First-principles data

formula  system  functional  remark  result
amorphous Al₂O₃ with 7.2 OH/nm²  reaction O-H* + Mo(NtBu)2(NMe2)2 → O-Mo(NtBu)2(NMe2)* + HNMe2 (Mo(NtBu)2(NMe2)2 = bis(tert-butylimido)bis(dimethylamido)molybdenum) at a full inhibitor layer of ethanol (bound by EtOH + OH* → C2H5O* + H2O; 5.4 per nm²), 1.11 nm² periodic slab, gas held at 10 Pa  transition-state theory on HSE06-D3(BJ)//r²SCAN+rVV10  not checked against measurements; a surface atom is drawn up, over an unknown barrier; an unconfirmed saddle; crowded by its periodic images; one patch of a glass that a learned potential made; the separated products may be too high; the slab has a lower form; with estimated vibrations  log10 of the net rate per site in s⁻¹, ignoring competing reactions (150 °C) -30.4; log10 of the net rate per site in s⁻¹, ignoring competing reactions (250 °C) -25.7; log10 of the net rate per site in s⁻¹, ignoring competing reactions (350 °C) -22.5
clean Mo(110)  reaction MoO2(acac)2 → C10H13MoO6* + H* (by C-H scission; MoO2(acac)2 = bis(acetylacetonato)dioxomolybdenum) at a full inhibitor layer of butanethiol (bound by BuSH → C4H9S* + ½ H2; 5.9 per nm²), less one molecule per cell,, 1.54 nm² periodic slab, gas held at 10 Pa  transition-state theory on optB88-vdW//r²SCAN+rVV10  not checked against measurements; a product has no bond to the surface, and might desorb; an unconfirmed saddle; assumes that the H is carried off; with estimated vibrations  log10 of the net rate per site in s⁻¹, ignoring competing reactions (150 °C) -11.0; log10 of the net rate per site in s⁻¹, ignoring competing reactions (250 °C) -9.9; log10 of the net rate per site in s⁻¹, ignoring competing reactions (350 °C) -9.2
bare W(110)  reaction AlEt3 → C6H14Al* + H* (by C-H scission; AlEt3 = triethylaluminium), 1.13 nm² cell, gas at 10 Pa  transition-state theory on optB88-vdW//r²SCAN+rVV10  r2SCAN+rVV10 missed its lab check on sticking probabilities; a lower path may exist; a lower, reacted state exists; with estimated vibrations  log10 of the net rate per site in s⁻¹, ignoring competing reactions (150 °C) 4.4; log10 of the net rate per site in s⁻¹, ignoring competing reactions (250 °C) 4.3; log10 of the net rate per site in s⁻¹, ignoring competing reactions (350 °C) 4.3; log10 of the net rate per site in s⁻¹, ignoring competing reactions (450 °C) 4.3
a-Si₃N₄ slab terminated by NH₂ (4.3 nm⁻²) and NH (4.3 nm⁻²)  reaction [C6H3N3]H* + RuO4 → [C6H3N3]ORuO2(OH)* at a full inhibitor layer of benzotriazole (bound by benzotriazole + NH2* → C6H4N3* + NH3; 3.4 per nm²), 1.16 nm² periodic slab, gas held at 10 Pa  transition-state theory on rev-vdW-DF2//r²SCAN+rVV10  not checked against measurements; its edge-sharing tetrahedra may be unusually reactive; one patch of a glass that a learned potential made; the slab has a lower form; with estimated vibrations  log10 of the net rate per site in s⁻¹, ignoring competing reactions (150 °C) -4.6; log10 of the net rate per site in s⁻¹, ignoring competing reactions (250 °C) -3.7; log10 of the net rate per site in s⁻¹, ignoring competing reactions (350 °C) -3.5
methylated amorphous SiO₂ with 2.8 Si-CH₃/nm² and 1.4 OH/nm² (model of SiOCH)  reaction Ru(tmm)(CO)3 → Ru(tmm)(CO)2* + CO (Ru(tmm)(CO)3 = tricarbonyl(trimethylenemethane)ruthenium) at a full inhibitor layer of pivalic acid (bound by tBuCOOH + OH* → C5H9O2* + H2O; 0.7 per nm²), 1.45 nm² periodic slab, gas held at 10 Pa  transition-state theory on HSE06-D3(BJ)//r²SCAN+rVV10  not checked against measurements; a spectator ligand has slipped on or left its metal; from a constrained structure, not a true saddle; one patch of a glass that a learned potential made; the constraint may raise the top; the slab may have a lower form; the true top may be higher; with estimated vibrations  log10 of the net rate per site in s⁻¹, ignoring competing reactions (150 °C) -22.4; log10 of the net rate per site in s⁻¹, ignoring competing reactions (250 °C) -18.2; log10 of the net rate per site in s⁻¹, ignoring competing reactions (350 °C) -15.4
amorphous HfO₂ with 6.7 OH/nm²  reaction HfCl4 → HfCl3* + Cl* at a full inhibitor layer of ethanethiol (bound by EtSH + OH* → C2H5S* + H2O; 3.3 per nm²), 1.19 nm² periodic slab, gas held at 10 Pa  transition-state theory on ωB97M-V//r²SCAN+rVV10  not checked against measurements; from a constrained structure, not a true saddle; one patch of a glass that a learned potential made; the product can fall back, so it assumes a further step that takes 1 s; the top may be a constrained point on the way into the layer; with estimated vibrations  log10 of the net rate per site in s⁻¹, ignoring competing reactions (150 °C) -3.1; log10 of the net rate per site in s⁻¹, ignoring competing reactions (250 °C) -2.3; log10 of the net rate per site in s⁻¹, ignoring competing reactions (350 °C) -2.9
clean (100) surface of TiN  reaction BuSH → SBu* + H* (by S-H scission, on the surface's metal atoms; BuSH = butanethiol), 1.16 nm² periodic slab, gas held at 10 Pa  transition-state theory on rev-vdW-DF2//r²SCAN+rVV10  this method missed its lab check on sticking probabilities; a structure isn't fully relaxed; assumes that the H is carried off  log10 of the net rate per site in s⁻¹, ignoring competing reactions (150 °C) 3.0; log10 of the net rate per site in s⁻¹, ignoring competing reactions (250 °C) 2.4; log10 of the net rate per site in s⁻¹, ignoring competing reactions (350 °C) 2.0; log10 of the net rate per site in s⁻¹, ignoring competing reactions (450 °C) 1.8
clean Ru(0001)  reaction SiH2(NEt2)2 → SiH(NEt2)2* + H* (SiH2(NEt2)2 = bis(diethylamino)silane) at a full inhibitor layer of aniline (bound by aniline → C6H6N* + ½ H2; 1.9 per nm²), 1.57 nm² periodic slab, gas held at 10 Pa  transition-state theory on r²SCAN+rVV10  not checked against measurements; assumes that the H is carried off; with estimated vibrations  log10 of the net rate per site in s⁻¹, ignoring competing reactions (150 °C) 4.3; log10 of the net rate per site in s⁻¹, ignoring competing reactions (250 °C) 4.2; log10 of the net rate per site in s⁻¹, ignoring competing reactions (350 °C) 4.2
bare Cu(111)  reaction CF3C2H4SH → C3H4F3S* + H* (by C-H scission), 0.88 nm² cell, gas at 10 Pa  transition-state theory on rev-vdW-DF2//r²SCAN+rVV10  this method missed its lab check on sticking probabilities; assumes that the H is carried off; with estimated vibrations  log10 of the net rate per site in s⁻¹, ignoring competing reactions (150 °C) -8.9; log10 of the net rate per site in s⁻¹, ignoring competing reactions (250 °C) -7.3; log10 of the net rate per site in s⁻¹, ignoring competing reactions (350 °C) -6.2; log10 of the net rate per site in s⁻¹, ignoring competing reactions (450 °C) -5.3